DFT results

Compound; Space group; Case; Theory; D(E) averaged from about 0.2 eV below to about 0.2 eV above E_F [states/eV per atom]
Cu; -; (110) facet, 10.1 Å film; DFT (PBEsol); 0.312
TaGeSi; P3212; -; DFT (r2SCAN); 0.357